Calculated properties

- amorphous mixed oxide of indium, gallium and zinc in the atomic proportions 1:3:2, Ga atom (bonded to 5 O at 1.86 to 2.21 Å), pristine, quenched model 3: r²SCAN (remark: such values missed their lab check; a learned potential made the glass) quadrupole coupling C_Q of ⁷¹Ga 13.7 MHz, field-gradient asymmetry η 0.86
- the reaction Ru(acac)3* → Ru(acac)2* + acac* on Ru(0001) precovered with 7.5 H per nm², 1.59 nm² cell, acac: acetylacetonate: harmonic transition-state theory on RPBE//rev-vdW-DF2 (remark: DFT didn't follow the whole path; may be too fast, as any rise to the separated fragments isn't counted; the reactant is unbound in this method, so this means little) log10 of the forward rate constant in s⁻¹ (200 °C) 10.2, log10 of the forward rate constant in s⁻¹ (300 °C) 10.6, log10 of the forward rate constant in s⁻¹ (400 °C) 11.0
- diamond cubic Si (Fd-3m), H interstitial defect (H_i), charge 0, spin 1/2, about D3d symmetry, nucleus: Si with 4 Si at 2.35 to 2.36 Å, 5.69 Å from the atom with the most spin, mean of 6 alike: r2SCAN on HSE06 geometries (remark: this charge is never the stable one; probably depends on the cell's size) net spin on the atom (in its Voronoi cell) 0.012 electrons
- MgO (Fm-3m), under [100] uniaxial tensile stress: r²SCAN (remark: past the first instability in r2SCAN) transverse strain (along [010], at 12.5% tensile strain) -2.2 %, transverse strain (along [010], at 15% tensile strain) -2.5 %, transverse strain (along [010], at 17.5% tensile strain) -2.8 %, transverse strain (along [010], at 20% tensile strain) -3.1 %, transverse strain (along [010], at 22.5% tensile strain) -3.4 %
- cubic SrTiO3 (Pm-3m), Na on Sr's site: r2SCAN with HSE06 band edges (remark: this method missed its lab check) highest stable charge 1 e, lowest stable charge -1 e
- the Σ31 (651)[-111] symmetric tilt grain boundary in CsCl-type IrAl: LAK + Landauer transport (remark: the same calculation in r2SCAN missed its lab check on pure metals' clean boundaries; may not be converged) specific resistance 7.70 fΩ m², mean electron reflection probability 68.5 %, Landauer conductance per area 0.08895 ×10¹⁵ S/m²
- reaction Mo(CH2CHCH2)Cp(CO)2* → Mo(CH2CHCH2)(CO)2* + (Cp)* on Mo(110): harmonic transition-state theory on r2SCAN+rVV10//rev-vdW-DF2 (remark: the same calculation in rev-vdW-DF2 missed its lab check on barriers; it probably has a faster way to split; DFT didn't follow the whole path) log10 of the forward rate constant in s⁻¹ (200 °C) -2.9, log10 of the forward rate constant in s⁻¹ (300 °C) 0.0, log10 of the forward rate constant in s⁻¹ (400 °C) 2.0, log10 of the backward rate constant in s⁻¹ (300 °C, per site at unit coverages) -6.5, log10 of the reaction probability per collision from the gas (300 °C) 0.0
- amorphous HfO2 with 6.7 OH per nm², reaction O-[C4H12NSi]* + HfI4 → O-HfI3* + [C4H12NSi]I at a full inhibitor layer of bis(dimethylamino)dimethylsilane (bound by SiMe2(NMe2)2 + H* → SiC4H12N* + C2H7N; 1.7 per nm²), less one molecule per cell,, 1.19 nm² cell, gas at 10 Pa: transition-state theory on optB88-vdW//r2SCAN+rVV10 (remark: not checked against measurements; one patch of a glass that a learned potential made; with estimated vibrations) log10 of the rate constant of the reaction from the adsorbed state in s⁻¹ (250 °C) -1.0
- the gas-phase reaction Ru(chd)(CO)2 + SiF(OH)(OSiH3)2 → RuH(OSiF(OSiH3)2)(chd)(CO)2, second reactant: a molecular model of a silanol beside a fluoride; surface modeled: silica; chd: 1,3-cyclohexadiene: transition-state theory with Eckart tunneling on ωB97M-V//ωB97X-D3(BJ) (remark: not checked against measurements; part of the path wasn't followed, so the barrier may be higher) log10 of the rate constant in cm³ molecule⁻¹ s⁻¹ (100 °C, high-pressure limit) -25.5, log10 of the rate constant in cm³ molecule⁻¹ s⁻¹ (200 °C, high-pressure limit) -23.9, log10 of the rate constant in cm³ molecule⁻¹ s⁻¹ (300 °C, high-pressure limit) -22.8, log10 of the rate constant in cm³ molecule⁻¹ s⁻¹ (400 °C, high-pressure limit) -22.0
- a-Si3N4 with an areal density of 4.3 per nm² for NH2 and 4.3 per nm² for NH, MoCl5 adsorbed on a full inhibitor layer of hexafluoroacetylacetone (enol) (bound by Hhfac + NH2* → C5HO2F6* + NH3; 1.7 per nm²), less one molecule per cell,, cell footprint 1.16 nm²: optB88-vdW//r2SCAN+rVV10 (remark: not checked against measurements; one patch of a glass that a learned potential made; the slab has a lower form) molecular adsorption energy (negative if bound) -1.33 eV
- Ge(100)-p(2×2) + 9.4 F/nm², adsorbed on the bare buckled-dimer surface, simulation cell with a 1.28 nm² cross-section parallel to the surface: r2SCAN+rVV10 (remark: a rebuilt layer, which a real surface needn't reach) number of broken back bonds in the cell 2
- one additional H atom incorporated in an amorphous Pd78Cu6Si16 matrix, single cell, lowest-energy site, Pd neighbors at 1.81, 1.81, 1.87 and 1.87 Å, no ZPE: PBEsol on rescaled r2SCAN geometries (remark: the same calculation in r2SCAN missed its lab check on diffusion barriers; a learned potential made the glass) solution energy at the most stable site (per atom, from H2 gas) -0.41 eV
- gas-phase reaction W((CH3)3CN)2(N(CH3)2)2 → WH((CH3)3CN)2(N(CH3)2) + CH3NCH2: PBE0-D3(BJ) (remark: the same calculation in ωB97M-V missed its lab check on main-group barriers) activation enthalpy at 298 K (one step) 212.7 kJ/mol, activation entropy at 298 K and 1 bar (one step) -16 J/(mol K)
- cluster of 2 Sn atoms on α-cristobalite SiO2(101) with 4.9 surface F per nm², lowest-energy isomer identified, without surface reaction: rev-vdW-DF2 (remark: the same calculation in r2SCAN+rVV10 missed its lab check; the flat form isn't level) binding energy per atom against isolated adatoms (positive if bound) 1.19 eV, energy to detach one atom as an isolated adatom 2.38 eV
- gas-phase reaction e + PHCl2 → PCl2 + H⁺ + 2e: B2GP-PLYP-D3(BJ)//ωB97X-D3(BJ) (remark: not checked against measurements) thermochemical threshold energy at 0 K 16.53 eV
- TaSi2 (P6_222), Co substituting for Ta (Co_Ta), chemical potentials bounded by the elemental phases or spontaneous vacancy formation, competing compounds not considered: optB86b-vdW on r2SCAN geometries (remark: not checked against measurements) solution energy (Ta-rich, Co from bulk Co) 1.90 eV, solution energy (Si-rich, Co from bulk Co) 0.54 eV
- the aqueous conversion of [Y(C6H5O7)(H2O)5] (dodecahedral, singlet, ligand bound by 1 alcohol OH and 2 carboxyl O, protonated at coordinated alcohol O) to [Y(C6H5O7)(H2O)6] (capped square antiprismatic, singlet, ligand bound by 1 alcohol OH and 2 carboxyl O, protonated at coordinated alcohol O), balanced by liquid water; ligand, in any protonation state: citrate: ωB97M-V/SMD//B3LYP-D4 with 12 explicit outer waters and a learned potential's vibrations (remark: not checked against measurements; unsure by about 10 kJ/mol) standard Gibbs energy change at 25 °C 9.0 kJ/mol
- monoclinic HfO2(001) on amorphous SiO2, O vacancy (charge 0; 0.2 Å into the monoclinic HfO2 from the interface; nearest its centre are Si at 1.4 Å, O at 1.9 Å and Hf at 2.2 Å) in a stack: PBEsol on HSE06 geometries (remark: atoms' shifts narrowly missed their lab check; one small model of the interface) initial-state O 1s binding-energy shift caused by the defect (one atom 2.8 Å from the defect's centre) -0.64 eV, initial-state O 1s binding-energy shift caused by the defect (one atom 2.9 Å from the defect's centre) -0.01 eV, initial-state O 1s binding-energy shift caused by the defect (one atom 3.0 Å from the defect's centre) 0.13 eV, initial-state O 1s binding-energy shift caused by the defect (one atom 3.2 Å from the defect's centre, the lower in value of 2 sorts there) -0.08 eV, initial-state O 1s binding-energy shift caused by the defect (one atom 3.2 Å from the defect's centre, the higher in value of 2 sorts there) 0.10 eV, initial-state O 1s binding-energy shift caused by the defect (one atom 3.4 Å from the defect's centre, the lower in value of 2 sorts there) -0.12 eV
- Lu3Os (Pnma), r²SCAN geometry, c < a < b setting: HSE06 ballistic conductance per area (across the (111) plane) 0.204 ×10¹⁵ S/m²
- gaseous SnH3(NEt2), name: (diethylamido)trihydridotin: ωB97M-V without VV10//ωB97X-D3(BJ) (remark: not checked against measurements) mean static electronic polarizability 14.9 Å³
- unsupported 2-cation-layer (001) slab cleaved from ferroelectric o-ZrO2 (Pca21), polar axis: c, cell area: 27 Å², H2O uptake: 2 per face per cell, face labels: as-cut polarization: r2SCAN+rVV10 (remark: this method missed its lab check; the film left that phase as it relaxed, and what it became depends on the search; rough, as the bare film leaves this phase) energy change from the bare film (per H2O taken up, negative if favorable) -1.467 eV
- inward C diffusion at Rh(111), 1.8 C/nm², most stable site at depth ≤ 2.15 Å → most stable site at 2.15–4.3 Å depth: RPBE + harmonic transition-state theory on rescaled rev-vdW-DF2 geometries and vibrations log10 of the rate constant in s⁻¹ (200 °C) -12.7, log10 of the rate constant in s⁻¹ (300 °C) -8.2, log10 of the rate constant in s⁻¹ (400 °C) -5.1
- Si0.5Ge0.5(100)-(2×1), with one F on each dimer atom, etch step (*Ge)2GeF2 → the surface without it + GeF2(g) (GeF2 leaving; once the site has reacted with 1 F2), simulation cell with a 1.22 nm² cross-section parallel to the surface: HSE06-D3(BJ)//r2SCAN+rVV10 (remark: r2SCAN+rVV10 missed its lab check on desorption; one random arrangement of the alloy) reaction energy (to the separated products) 2.26 eV, desorption energy of the gaseous product 0.85 eV
- CoSi2 (Fm-3m), free-standing 1.24 nm thick (100) film, 9 atomic layers, both faces Si-terminated: r²SCAN density of states at the Fermi level 0.460 states/(eV atom)
- gas-phase reaction SiH3N(C(CH3)(NCH3))(CH3) → HMe-amd + SiH2, HMe-amd: N,N'-dimethylacetamidine: r2SCAN+rVV10//PBE0-D3(BJ) (remark: not checked against measurements) reaction enthalpy at 298 K 293.0 kJ/mol
- fourth intermediate in the aqueous cleavage of the Si-N bond of SiF3-N(SiH3)2 (a cluster model of silicon nitride) by F⁻ with NH4⁺, 3 further explicit waters, etchant at 1 mol/L, its parts already together, associative path; at this point: adduct: ωB97M-V/SMD//B3LYP-D4 Si-N Wiberg bond order (bond to the leaving group) 0.37, intrinsic atomic orbital charge on the central Si 1.95 e, intrinsic atomic orbital charge on the leaving N -1.10 e, Si-O Wiberg bond order (new bond) 0.58
- gaseous Fe(PF3)3, name: tris(trifluorophosphine)iron: B2GP-PLYP-D3(BJ)//ωB97X-D3(BJ) (remark: not checked against measurements; a ground state's spin is unsure; spin-contaminated) anion vertical detachment energy 2.34 eV
- am-InGaZnO4, Ga atom (with a share of the trapped electrons; neighbours O at 1.83, 1.86 and 1.87 Å; nearest metal In at 2.75 Å; 1.43 Å from the defect) at an O vacancy holding one H (charge -1; as H on metal; the missing O was bonded to 1 In, 1 Ga and 1 Zn; nearest metals Ga at 1.4 Å, In at 1.7 Å, Zn at 2.2 Å, Zn at 3.3 Å and In at 3.5 Å): r²SCAN (remark: a learned potential made the glass; metals trap two of the electrons, and in HSE06 such forms are almost never as stable as charge +1) gain of s electrons in the atom's sphere (relative to the same atom without the defect) 0.06
- isolated neutral Ta–Os atom pair, lowest state identified, spin-unrestricted SCF: scalar-relativistic PBE0 (remark: unlike r2SCAN's) net number of unpaired spins (0.6 Å apart) 3, net number of unpaired spins (0.9 Å apart) 1
- bare tungsten(110), reaction Mo(CO)6 → Mo(CO)6* (between the inhibitors) at a full inhibitor layer of butyl(dimethylamino)dimethylsilane (bound by SiMe2(nBu)(NMe2) → SiC8H20N* + ½ H2; 2.0 per nm²), A = 1.48 nm², P = 10 Pa: transition-state theory on rev-vdW-DF2//r2SCAN+rVV10 (remark: not checked against measurements; from a constrained structure, not a true saddle; the inhibitors move aside, over an unknown barrier; the top may be a constrained point on the way into the layer; with estimated vibrations) Arrhenius activation energy of the reaction from the adsorbed state (250 °C) 1.82 eV, log10 of the rate constant of the reaction from the adsorbed state in s⁻¹ (250 °C) -7.1, log10 of the reverse rate constant in s⁻¹ (250 °C) -29.0, log10 of the reaction probability per collision (250 °C) -20.0
- Al(CH3CH(CH2)CH3)2(CH2CHCH2) adsorbed on Al/Rh-terminated RhAl(110): r2SCAN+rVV10//rev-vdW-DF2 (remark: the same calculation in rev-vdW-DF2 missed its lab check on binding energies; a bond is so stretched that an adsorbate may be little more than its pieces) harmonic free energy of adsorption at 10 Pa (200 °C) -1.47 eV, harmonic free energy of adsorption at 10 Pa (300 °C) -1.17 eV, harmonic free energy of adsorption at 10 Pa (400 °C) -0.86 eV
- gas-phase ion-pair process e⁻ + V(OH)3 → V(OH)2⁺ + OH⁻ + e⁻: CCSD(T)//ωB97X-D3(BJ) (remark: not checked against measurements) thermochemical threshold energy at 0 K 9.86 eV